When neutral V$_{\mathrm{Cu}}$ (next to 5 Al and 3 Ni) in monoclinic Pt$_2$NiCu$_2$Al$_7$ in Cm (36-atom cell, chemical potentials of the pure elements) is calculated with optPBE-vdW (remark: doubtful: it includes the strain energy of another functional's geometry), the energy of formation is 0.20 eV.
We ran r²SCAN on Cu$_{\mathrm{Ag}}$ in rhombohedral silver aluminium sulfide in R$\bar{3}$m (Cu doping level: 14.3%) and found that its calculated largest energy gap near the Fermi level is 2.094 eV and its calculated HOMO-LUMO gap is 2.094 eV. In the lab, undoped AgAlS2 (chalcopyrite, I-42d) shows a band gap of 3.13 eV.
When the (001) surface of NbMo2 in I4/mmm (9.5 Å film) is calculated with PBEsol, the surface energy is 4.02 J/m2.
When orthorhombic TiV$_3$N$_2$ in Imma is calculated with mBEEF (remark: doubtful: it includes the strain energy of another functional's geometry), the E$_{mix}$ (ref. Ti$_2$N and V$_2$N, both P42/mnm) is 7.316 meV/atom.
We ran rVV10+SOC on the (110) surface of TiAuAl in I4mm (4.1 Å film) and found that its work function φ is 4.55 eV.
We ran HSE06 on triclinic BaAs$_2$Te$_2$Se$_6$ in P$\bar{1}$ and found that its calculated min. direct gap is 1.492 eV.
We ran LDA on a nanosheet of monoclinic YGaI$_4$ in C2/m (layer count 2) and found that its calculated min. direct gap is 1.222 eV.
When neutral V$_{\mathrm{Al}}$ in cubic RhCuAl$_2$ in Fm$\bar{3}$m (32-atom cell, chemical potentials of the pure elements) is calculated with r²SCAN (remark: doubtful), the energy of formation is 1.83 eV.
When the tetragonal K$_2$CdSnS$_4$(001) surface in I$\bar{4}$2m (film 10.1 angstroms in thickness) is calculated with r2SCAN+D3(BJ), the calculated bandgap is 0.49 eV. Experiment gives bulk K2CdSnS4 (monoclinic) a band gap of 2.2 eV.
When the trigonal VMoP$_2$(10$\bar{1}$0) surface in P$\bar{3}$m1 (film 8.1 angstroms in thickness) is calculated with vdW-DF3-opt1, the density of states N(E) averaged over approximately E$_F$ ± 0.2 eV is 0.754 states/eV per atom.
When the (11-20) surface of HgAlSCl in P3m1 (9.1 Å film) is calculated with HISS+SOC (remark: doubtful: it includes the strain energy of another functional's geometry), the surface energy is 0.17 J/m2.
We ran PBEsol+DMFT on orthorhombic CrIrCo$_2$ in Cmcm and found that its max. long-lived d moment (PM state) is 0.306 μ_B, its maximum equal-time d-shell moment is 2.037 μ_B and its mass enhancement m*/m is 1.460.
We ran PBEsol on MgHf5Ni6 in Immm and found that its V/N is 15.3 Å3/atom.
We ran HSE06 on stannite-type CZTSe (remark: doubtful) and found that its calculated largest energy gap near the Fermi level is 0.715 eV. When Cu2ZnSnSe4 (kesterite) is measured, the band gap is 1.0 eV (direct).
When neutral V$_{\mathrm{N}}$ (site 4 of 6) in trigonal Cr$_3$HfTi$_2$N$_6$ in P3m1 (48-atom host supercell) is calculated with r²SCAN, the mean radial displacement of the defect's first coordination shell (positive outward) is 0.035 Å and the largest displacement magnitude among host-lattice atoms is 0.053 Å.
When a neutral W vacancy in Ti2W2N3 in I4/mmm (35-atom cell, from the pure elements) is calculated with SevenNet-l3i5 (machine-learned potential), the energy of formation is -0.17 eV.